Within optB88-vdW//rev-vdW-DF2, HCOO adsorbed on Rh(111) precovered with 1.3 (Cp) per nm² (1.57 nm² cell) (remark: the same calculation in rev-vdW-DF2 missed its lab check on clean surfaces; the clean surface's cell may differ in width) is found to have a change in adsorption energy from the clean surface (positive if weaker) of -0.14 eV.

Within LAK ΔSCF on r2SCAN geometries, a Zn atom (neighbours O at 1.89, 1.92 and 1.97 Å; nearest metal Zn at 2.82 Å; 2.06 Å from the defect) at an O vacancy (charge +2; the missing O was bonded to 4 Zn; nearest metals Zn at 2.1 Å, Zn at 2.4 Å, Zn at 2.6 Å, Zn at 3.0 Å and Ga at 3.2 Å) in amorphous Ga-Zn-O with Ga:Zn = 1:5 (remark: not checked against measurements; a learned potential made the glass; includes a lasting rearrangement of the glass; without the cell's charged background, about 0.2 eV higher per unit of positive charge) is found to have a core-level Zn 2p binding-energy shift (relative to its element's mean in the defect-free film) of 0.96 eV.

Mg on Ga's site next to Si on Ga's site in β-Ga2O3 in C2/m (charge +1, spin 1/2, on the Ga site with 4 O at a mean 1.84 Å and the Ga site with 6 O at a mean 2.00 Å, about C1 symmetry, nucleus: Ga with 4 O at 1.83 to 1.87 Å, 4.36 Å from the atom with the most spin) was studied in PBEsol on HSE06 geometries (remark: the sign means little, as η is near 1), where its quadrupole coupling eQVzz/h of ⁶⁹Ga equals 16.9 MHz.

Within r2SCAN with HSE06 band edges, a cerium dopant on a barium site in tetragonal BaTiO3 in P4mm, No. 99 (remark: the perfect host is probably unstable at 0 K; less sure for a partly filled d or f shell; the host's gap is unsure; not checked against measurements) is found to have a transition level above valence band (+2/+1) of 1.91 eV and a transition level below conduction band (+2/+1) of 1.40 eV.

Within HISS, a chromium dopant on an indium site in InP (total magnetic moment 2 μB for q = +1 and 3 μB for q = 0) (remark: may be a broken-symmetry spin state; this method missed its lab check) is found to have a transition level above valence band (+1/0) of 0.11 eV and a transition level below conduction band (+1/0) of 1.61 eV. In the lab, InP (F-43m) shows a defect level above the valence band of 0.56 eV (for Cr, donor, isolated substitutional, temperature-dependent Hall) and a defect level above the valence band of 0.56 eV (for Cr, donor, substitutional, temperature-dependent Hall effect).

Within RPBE//rev-vdW-DF2, the fragmentation of adsorbed CHCHCCHCHCC into CHCHCCHCH and C2 adspecies on Al-terminated NiAl(100) (remark: not checked against measurements) is found to have a reaction energy (each species adsorbed separately) of -0.25 eV.

Within r2SCAN-D4//ωB97X-D3(BJ), the gas-phase reaction Ir(hfac)(CO)2 + SiH2Cl2 → IrH(SiHCl2)(hfac)(CO)2 (hfac: hexafluoroacetylacetonate) (remark: the same calculation in ωB97M-V missed its lab check on activation energies) is found to have an activation enthalpy at 298 K (from separated reactants, singlet path) of 42.8 kJ/mol.

The band of the O-H stretch of OH bonded to Si (one mode per cell) at the reacting site before the step (O)2Hf(NEtMe)2* + H2O → (O)2Hf(NEtMe)(OH)* + HNEtMe (earlier: Hf(NEtMe)4 binds at O-H and loses NEtMe as HNEtMe, then the grafted group loses NEtMe as HNEtMe to another O-H) on amorphous SiO2 surface with 4.1 OH groups per nm² (supercell cross-section 1.5 nm²) was studied in DFT-PBEsol (remark: not checked against measurements; one small patch, and a learned potential made the glass), where its infrared intensity (per cell, field normal to the surface) equals 30 km/mol.

Si diffusion along the coincidence interface of Mo(110) with Ta-terminated WC-type TaN(0001) (matched at 15:14 surface cells, rotated by 0.4°, TaN strained by 1.4% and -0.7%) was studied in DFT-PBEsol (remark: the same calculation in r2SCAN missed its lab check; an idealized interface), where its energy of the substitutional Si above the most stable state of Si there equals 0.00 eV, its energy of the pair of substitutional Si and a vacancy on Mo sites above the most stable state of Si there equals 2.69 eV and its energy of the Si interstitial or interstitialcy above the most stable state of Si there equals 3.07 eV.

The reaction Fe* + 2 CH3COOH(g) → Fe(CH3COO)2(g) + H2(g) at the added Fe atom (originally bonded to 4 Fe) on (110) surface of iron with one adatom (1.44 nm^2 surface supercell) was studied in RPBE//r2SCAN+rVV10 (remark: not checked against measurements; its electronic state is in doubt), where its overall reaction energy per atom removed equals 0.50 eV.

Within RPBE//rev-vdW-DF2, the reaction NH3* → NH2* + H* on Ir(211) precovered with 1.6 hfac per nm² (1.82 nm² cell, hfac: hexafluoroacetylacetonate) is found to have an activation barrier from the adsorbed reactant of 1.21 eV and a reverse activation barrier from the separately adsorbed products of 1.44 eV.

HN(CH3)2 adsorbed on the Al/Cu-terminated (101) surface of θ-CuAl2 was studied in r2SCAN+rVV10//rev-vdW-DF2 (remark: the same calculation in rev-vdW-DF2 missed its lab check), where its adsorption energy (negative if bound) equals -1.36 eV and its formation energy (against CH4(g), NH3(g) and H2(g)) equals 0.75 eV.

Within DFT (r2SCAN), a defect pair of a carbon vacancy and a phosphorus dopant on a silicon site in 4H-SiC (4H polytype, charge +2, C3v symmetry, atom: the defect's P, with 3 C as neighbours) is found to have an on-site force constant (stiffest axis, with all other atoms held) of 24.9 eV/Å², an on-site force constant (middle axis, with all other atoms held) of 24.5 eV/Å² and an on-site force constant (softest axis, with all other atoms held) of 14.0 eV/Å².

An ordered monolayer of the phosphonic acid C12H11O3P (R-PO(OH)2 → RPO3H* + H*, R = biphenyl-4-yl, H* on a surface anion) on unmodified AlN (10-10) surface (molecular coverage 3.24 nm⁻², 1 per periodic cell) was studied in rev-vdW-DF2 (remark: this kind of calculation missed its lab check; such tilts were far too large; protons moved, so the layer isn't quite the equation's product), where its tilt of the tails from the surface normal equals 43 degrees.

Within PBEsol on r2SCAN geometries, Al on Ti's site in TiSi in Pnma (remark: not checked against measurements) is found to have a solution energy (against bulk Al and bulk Ti) of 2.76 eV.

Within r2SCAN ΔSCF on r2SCAN+rVV10 geometries, a C atom (bonded to 3 H and C; one of 2 alike) of intact adsorbed iPrOH on bare Cu(111) (coverage 1.14 per nm²) (remark: not checked against measurements; the hole is probably overscreened in this small cell) is found to have a core-level C 1s binding-energy shift (relative to C bonded to 3 H and C in gaseous iPrOH, a mean over 2 such atoms, after adding the adsorbate-free surface's work function) of -0.92 eV and a final-state (screening) part of the C 1s shift (relative to C bonded to 3 H and C in gaseous iPrOH, a mean over 2 such atoms, after adding the adsorbate-free surface's work function) of -1.96 eV.

Within r2SCAN with half a core hole, an O atom (neighbours Ga at 1.88 Å (which has 4 O), Ga at 1.94 Å (4 O), In at 2.23 Å (6 O), In at 2.31 Å (6 O)) in amorphous In-Ga oxide (In:Ga = 1:2) (defect-free, quenched sample 3, 1 eV broadening, energy scale calibrated to ZnO's measured peak) (remark: not checked against measurements; a learned potential made the glass) is found to have a peak cross-section of the O K-edge absorption (1st of 2 peaks) of 1.19 Mb and a peak cross-section of the O K-edge absorption (2nd of 2 peaks) of 1.25 Mb.

Within PBE0-D3(BJ)/SMD//B3LYP-D4, the aqueous reaction H2O + Zr(OH)3(OZrF2(OH)) → ZrF2(OH)2 + Zr(OH)4 (undissociated molecules at 1 mol/L in pure water, no explicit solvent) (remark: checked against only a few measurements) is found to have a Gibbs energy of reaction at 25 °C of 6.5 kJ/mol.

Within r2SCAN+rVV10, the etch step *Zn + *SH + HF(g) + HF(g) → *Zn-F + HF(g) + H2S(g) (HF turning SH into H2S, with a second HF as the proton's relay) on (110) surface of zinc-blende ZnS with a H2S coverage of one per top Zn, one third of it dissociated into SH and H (1.22 nm^2 surface supercell) (remark: not checked against measurements; a better way to the gas may need less; a lower path may exist; other bonds change too; the products lie above the transition state; the reference surface relaxed to a lower form; the saddle covers only part of the step) is found to have an overall barrier (largest rise from any state to a later one, desorption included) of 1.93 eV.

The nearest metal to an H on metal at an O vacancy holding one H (charge -1; with two electrons trapped on metals) in amorphous Ga-Zn-O with Ga:Zn = 1:1 was studied in LAK ΔSCF on r2SCAN geometries (remark: not checked against measurements; a learned potential made the glass; some sites may ionize in a larger cell; some sites aren't minima in HSE06; some sites include a lasting rearrangement of the glass), where its scatter (1σ) of the core-level Zn 2p binding-energy shift (over 11 sites where that is Zn) equals 0.33 eV.

Within r2SCAN on HSE06 geometries, a beryllium interstitial defect in Si (charge +1, spin 1/2, about D3d symmetry, nucleus: Si with 4 Si at 2.35 to 2.36 Å, 3.56 Å from the atom with the most spin, mean of 2 alike) is found to have a net spin on the atom (in its Voronoi cell) of 0.011 electrons.

Within rev-vdW-DF2, an ordered monolayer of the amine C8H19N (R-NH2 → RNH2*, R = octyl) on bare Ti(0001) substrate (molecular coverage 3.85 nm⁻², 2 per periodic cell) (remark: not checked against measurements; r2SCAN+rVV10's magnetism here may be an artefact; without spin, though the layer may be magnetic) is found to have a reaction energy per molecule (from the uncoated surface and the gas, negative if favourable) of -1.73 eV and a reaction energy per area (from the uncoated surface and the gas, negative if favourable) of -6.6 eV/nm².

Within LDA on r2SCAN+rVV10 geometries, a tetragonal-phase (P4mm) PbTiO3 (001) capacitor with a SrO-ended SrRuO3(001) lower electrode and a Pd(001) upper electrode, shorted (17-cation-plane film with TiO2 terminations, cubic-perovskite SrRuO3 and fcc Pd matched to the film in-plane lattice, sharp interfaces, single domain, P pointing toward the bottom interface) (remark: the same calculation in HSE06 missed its lab check; carriers spilled into the film in r2SCAN+rVV10, so barriers and fields reflect a pinned band edge, not the interface) is found to have an electron barrier (interface that the polarization points away from) of 0.74 eV, an electron barrier (interface that the polarization points toward) of -0.35 eV, a hole barrier (interface that the polarization points away from) of 0.84 eV and a hole barrier (interface that the polarization points toward) of 1.93 eV.

Within DFT (r2SCAN), Si3N4 in P31c, No. 159 (α-Si3N4 structure type, shear on the (11-20) plane along [0001], all other stress components relaxed) (remark: the indices depend on the axes' setting, which may be turned 180° about c from the usual one) is found to have a true shear stress (at 21% shear strain) of 26.9 GPa, a true shear stress (at 24.5% shear strain) of 30.3 GPa, a true shear stress (at 28% shear strain) of 32.5 GPa, a true shear stress (at 29.8% shear strain) of 32.5 GPa, a true shear stress (at 30.6% shear strain) of 26.8 GPa and a true shear stress (at 31.5% shear strain) of 26.2 GPa.